Computed values

formula, case, theory, remark, initial-state ΔBE(Ga 1s) vs. the Ga mean in the defect-free film [eV], initial-state ΔBE(Ga 1s) vs. the same atom without the defect [eV]
a-InGaZnO4 cooled at a rate of 3 × 10¹² K/s, "Ga atom (bonded to 4 O; 3.52 Å from the defect) at an O vacancy (charge +2; the missing O was bonded to 1 In, 1 Ga and 2 Zn; nearest metals Zn at 2.2 Å, In at 2.5 Å, Ga at 2.7 Å, Zn at 3.0 Å and In at 3.5 Å)", DFT (r2SCAN), "not checked against measurements; a learned potential made the glass; includes a lasting rearrangement of the glass; without the cell's charged background, about 0.2 eV higher per unit of positive charge; with the core hole its sign may differ", -0.17, 0.11